Computed values

HSE06//r2SCAN+rVV10 gives the removal of one surface atom as SiBr(g) on Si(100)-(2×1), with one H on each dimer atom, after replacing 0.8 H per nm² by Br (1.18 nm² cell) (remark: not checked against measurements; an upper bound) a removal energy of the most easily removed site found, with surface species providing any ligands of 6.18 eV.
RPBE//r2SCAN+rVV10 gives the removal of one surface atom as Al(g) on initially clean Al(100) after adsorption of 6.3 H atoms per nm² (1.27 nm² slab cell) (remark: not checked against measurements; an upper bound) a removal energy of the most easily removed site found, with surface species providing any ligands of 3.67 eV.
HSE06//r2SCAN+rVV10 predicts that the removal of one surface atom as GeF4(g) on initially bare Si0.5Ge0.5(100), with buckled dimers (p(2×2)), after adsorbing 6.5 F per nm² (1.23 nm² slab cell) (remark: not checked against measurements; a rebuilt layer, which a real surface needn't reach; an upper bound; one random arrangement of the alloy) has a removal energy of the most easily removed site found, with surface species providing any ligands of 5.82 eV.
rev-vdW-DF2//r2SCAN+rVV10 predicts that the removal of one surface atom as H2O(g) on rearranged bare monoclinic HfO2(001) after adsorption of 11.4 HCl/nm² (1.05 nm² slab cell) (remark: not checked against measurements; a rebuilt layer, which a real surface needn't reach; an upper bound) has a removal energy of the most easily removed site found, with surface species providing any ligands of 0.92 eV.
RPBE//r2SCAN+rVV10 predicts that the removal of one surface atom as AlBr3(g) on initially clean (10-10) surface of AlN after 3.2 N per nm² have each been replaced by 3 Br (0.93 nm² slab cell) (remark: not checked against measurements; a rebuilt layer, which a real surface needn't reach; an upper bound) has a removal energy of the most easily removed site found, with surface species providing any ligands of 0.95 eV.
rev-vdW-DF2//r2SCAN+rVV10 predicts that the removal of one surface atom as ZrF4(g) on initially bare monoclinic ZrO2 (-111) surface at a HF coverage of 10.5 nm⁻² (1.33 nm² slab cell) (remark: not checked against measurements; a rebuilt layer, which a real surface needn't reach; an upper bound) has a removal energy of the most easily removed site found, with surface species providing any ligands of 2.55 eV.
rev-vdW-DF2//r2SCAN+rVV10 predicts that the removal of one surface atom as TiF4(g) on hydroxylated anatase TiO2(001) (4.7 nm⁻² terminal OH) with 4.7 nm⁻² adsorbed HF (1.28 nm² slab cell) (remark: not checked against measurements; a rebuilt layer, which a real surface needn't reach; an upper bound) has a removal energy of the most easily removed site found, with surface species providing any ligands of 3.06 eV.
r2SCAN+rVV10 predicts that the removal of one surface atom as H2O(g) on HF-adsorbed β-Ga2O3(010) (rearranged, initially clean, 2.9 molecules/nm²) (1.37 nm² slab cell) (remark: not checked against measurements; a rebuilt layer, which a real surface needn't reach; an upper bound) has a removal energy of the most easily removed site found, with surface species providing any ligands of 2.47 eV.
r2SCAN+rVV10 predicts that the removal of one surface atom as Cu(g) on initially clean Cu(110) after adsorption of 11.2 Br atoms per nm² (0.72 nm² slab cell) (remark: not checked against measurements; a rebuilt layer, which a real surface needn't reach; an upper bound) has a removal energy of the most easily removed site found, with surface species providing any ligands of 4.30 eV.
r2SCAN+rVV10 predicts that the removal of one surface atom as AlF3(g) on hydroxylated α-Al2O3(0001), with 15.3 bridging OH per nm², after adsorbing 2.9 HF per nm² (1.37 nm² cell) (remark: not checked against measurements; a rebuilt layer, which a real surface needn't reach; an upper bound) has a removal energy of the most easily removed site found, with surface species providing any ligands of 8.17 eV.